DFT results

Q: What does r²SCAN give for Ca3Zn3Sc2S9 (space group C2/c, monoclinic)?
A: The cell volume per atom is 21.3 Å^3/atom.

Q: What does r²SCAN give for Sc2S3 (space group R-3c, rhombohedral)?
A: The cell volume per atom is 21.2 Å^3/atom.